Calculated properties

At the r²SCAN+U level, Pb2MnV2O8(OH) (P21/m) shows a net magnetic moment of 0.27 μB per atom. According to r²SCAN+rVV10, CaPb3I2Br6 (C2/m) has a formation energy of -1.24 eV per atom.